Compound	Space group	Method	Calculated Eg,dir − Eg (GLLB-SC) [eV]
orthorhombic SrCaMgP2 (strontium calcium magnesium phosphide)	Cmc2_1, no. 36	GLLB-SC	0.21
cubic As4Se8Si	F-43m, no. 216	GLLB-SC	0.65
orthorhombic Cd2SSe2Zn	Cmc2_1, no. 36	GLLB-SC	0.00